Simulation summary

With DFT-r2SCAN, we obtain for interstitial nitrogen (N_i) in monoclinic Zr8C4O3 [C2/m, monoclinic] a net cell magnetic moment change ΔM for one added N atom of 0.00 μB.

With DFT-r2SCAN, we obtain for interstitial nitrogen (N_i) in monoclinic SrGa4O7 [C2/c, monoclinic] a net cell magnetic moment change ΔM for one added N atom of 1 μB.